{"formula": "bare Ru(0001)", "case": "tetrakis(tert-butoxo)hafnium adsorbed on a full inhibitor layer of trimethoxy(propyl)silane (bound by Si(nPr)(OMe)3 → SiC6H15O3* + ½ H2; 1.9 per nm²), less one molecule per cell,, 1.57 nm² cell, gas at 10 Pa", "xc": "transition-state theory on rev-vdW-DF2//r2SCAN+rVV10", "remark": "not checked against measurements; with estimated vibrations", "log10 of the equilibrium fractional coverage by the intact molecule, ignoring reactions (250 °C)": -8.2}
{"formula": "gaseous Bi(OtBu)3⁻", "case": "doublet, anion of: tris(tert-butoxo)bismuth", "xc": "ωB97X-D3(BJ)", "zero-point energy [eV]": 10.199}
{"formula": "hexagonal LuOs3B2", "sg": "P6/mmm", "case": "r2SCAN-relaxed structure", "xc": "r2SCAN + Boltzmann transport with a constant mean free path", "remark": "not checked against measurements", "transverse orbital magnetoresistance Δρ/ρ (averaged over three axes, with field times mean free path at 100 T nm) [%]": 2.4, "transverse orbital magnetoresistance Δρ/ρ (averaged over three axes, with field times mean free path at 1000 T nm) [%]": 46, "longitudinal orbital magnetoresistance Δρ/ρ (averaged over three axes, with field times mean free path at 100 T nm) [%]": 1.2, "longitudinal orbital magnetoresistance Δρ/ρ (averaged over three axes, with field times mean free path at 1000 T nm) [%]": 18}
{"formula": "the gas-phase reaction PH2Ph → PH + C6H6", "xc": "ωB97M(2)//PBE0-D3(BJ)", "remark": "not checked against measurements; a structure keeps a stray imaginary mode; the products need a change of spin", "activation enthalpy at 298 K (one step) [kJ/mol]": 260.5}
{"formula": "atomically smooth, adsorbate-free IrAl(110) with the CsCl structure", "case": "minimal surface repeat unit", "xc": "PBEsol + Boltzmann transport", "remark": "the same calculation in r2SCAN missed its lab check on pure metals", "diffuseness 1 - p of electron scattering (share of drift momentum lost, 0 if specular)": 0.238, "added resistivity times thickness per surface of a thick film (averaged over current directions) [μΩ cm nm]": 9.72, "added resistivity times thickness per surface of a thick film (current along [001]) [μΩ cm nm]": 1.70, "added resistivity times thickness per surface of a thick film (current along [1-10]) [μΩ cm nm]": 18.03, "diffuseness 1 - p of electron scattering (share of drift momentum lost, 0 if specular) (before relaxation)": 0.256, "added resistivity times thickness per surface of a thick film (if it were fully diffuse) [μΩ cm nm]": 40.83}
{"formula": "CH3CH2CH2CH3 on Rh(211)", "xc": "RPBE//rev-vdW-DF2", "remark": "the same calculation in rev-vdW-DF2 missed its lab check", "adsorption energy (negative if bound) [eV]": 0.30, "formation energy (against CH4(g) and H2(g)) [eV]": 2.68}
{"formula": "a free-standing (110) film of 6 cation layers cut from tetragonal (P42/nmc) ZrO2", "case": "indexed on a 3.6 × 3.6 × 5.2 Å cell, with 1 NH3 taken up on each face per 26 Å² cell", "xc": "PBEsol on r2SCAN+rVV10 geometries", "remark": "not checked against measurements; it may have no barrier to the lower form; sensitive to the arrangement of H; only metastable", "magnitude of the difference between its faces' vacuum levels [eV]": 0.04}
{"formula": "InGaZnO4 in the amorphous phase", "case": "O atom (bonded to 2 In and 1 Ga; 3.33 Å from the defect) at interstitial H (charge -1; as a hydroxyl; nearest metals Ga at 2.5 Å, Zn at 2.7 Å, In at 3.0 Å, In at 3.2 Å and Zn at 3.6 Å)", "xc": "DFT-r2SCAN", "remark": "such values missed their lab check; a learned potential made the glass; metals trap two of the electrons, and in HSE06 such forms are almost never as stable as charge +1; includes a lasting rearrangement of the glass", "quadrupole coupling C_Q of ¹⁷O [MHz]": 5.48, "field-gradient asymmetry η": 0.71}